First-principles data

With r²SCAN, we obtain for an O atom (bonded to 1 Ga and 2 Zn; 3.87 Å from the defect) at interstitial H (charge +1; as a hydroxyl; nearest metals Zn at 2.4 Å, Zn at 2.5 Å, Zn at 2.5 Å, In at 2.7 Å and Ga at 2.9 Å) in amorphous form of InGaZnO4 (remark: such values missed their lab check; a learned potential made the glass) a C_Q (e²qQ/h) of ¹⁷O of 5.30 MHz and an asymmetry ηQ of the quadrupole coupling tensor of 0.12.